Computed values

formula & symmetry & method & remark & mixing energy relative to BaSrZr₂O₆ and BaCaZr₂O₆ in the P4/mmm structure [meV atom⁻¹] \\
\hline
Ba₂SrCaZr₄O₁₂ & I4/mmm & DFT-PBEsol & doubtful: it includes the strain energy of another functional's geometry & 0.339 \\